Calculated properties

| Crystal | Symmetry | Theory | Result |
|---|---|---|---|
| monoclinic La2CuAgPt4Zn4 | P2/m | r2SCAN meta-GGA | mean Ag–neighbor distance (8 nearest neighbors) 2.711 angstrom; mean Cu–neighbor distance (8 nearest neighbors) 2.620 angstrom |
| BaCa3ZnAg | Imm2 | r2SCAN meta-GGA | mean Ag–neighbor distance (8 nearest neighbors) 3.263 angstrom |
| orthorhombic Ca3MgAg5La3 | Imm2 | DFT (PBEsol) | mean Ag–neighbor distance (8 nearest neighbors) 3.218 angstrom |